{"compound": "CsMgBr3", "space_group": "P6_3/mmc", "system": "in the unit cell of CsMgCl3", "method": "r2SCAN", "calculated direct gap Eg,dir [eV]": 5.311}
{"compound": "InGa3P3As", "space_group": "R3m", "system": "(0001) biaxial strain, ε∥ = -1.5%, ε⊥ = 0", "method": "r2SCAN0", "calculated direct gap Eg,dir [eV]": 2.200}
{"compound": "Pb3MgSe2Te2", "space_group": "R3m", "method": "OFR2", "calculated direct gap Eg,dir [eV]": 0.820}
{"compound": "BaGaSb", "space_group": "P3m1", "method": "HSE06", "calculated direct gap Eg,dir [eV]": 0.869}